Relaxed structures from a DFT study of a free-standing 0.71 nm thick (111) film of Au (Fm-3m); 3 atomic layers, with 6.8 O atoms/nm² adsorbed in an ordered layer on the top face

They can include metastable forms, forms that only their symmetry keeps from distorting, and reference structures, such as a clean host or a free molecule. Many lattices were held, and may come from another functional.

A film (6 Au and 1 O atoms), relaxed in PBEsol:
7
Lattice="4.3776 2.5274 0 -1.4592 2.5274 0 0 0 19.8" pbc="T T F"
Au 2.813 1.649 7.593
Au -0.1 1.652 7.611
Au 1.389 0.827 9.929
Au 2.806 3.33 9.905
Au 0.015 0.034 12.162
Au 1.236 2.424 12.364
O 2.938 1.721 13.363

A film (6 Au and 1 O atoms), relaxed in r2SCAN:
7
Lattice="4.3776 2.5274 0 -1.4592 2.5274 0 0 0 19.8" pbc="T T F"
Au -0.157 1.619 7.374
Au 2.792 1.637 7.428
Au 1.36 0.81 9.766
Au 2.757 3.302 9.896
Au 0.123 0.096 12.058
Au 1.18 2.391 12.935
O 3.041 1.781 13.471

A film (6 Au and 1 O atoms), relaxed in PBEsol:
7
Lattice="4.3776 2.5274 0 -1.4592 2.5274 0 0 0 19.8" pbc="T T F"
Au -0.285 1.524 7.554
Au 2.625 1.52 7.558
Au 1.214 0.705 9.913
Au 2.622 3.203 9.895
Au 4.152 2.401 12.116
Au 1.612 2.619 12.922
O 1.227 0.713 13.489

A film (6 Au and 1 O atoms), relaxed in r2SCAN:
7
Lattice="4.3776 2.5274 0 -1.4592 2.5274 0 0 0 19.8" pbc="T T F"
Au -0.283 1.525 7.434
Au 2.626 1.52 7.471
Au 1.203 0.699 9.892
Au 2.623 3.204 9.874
Au 4.145 2.397 12.144
Au 1.626 2.627 13.055
O 1.227 0.713 13.577
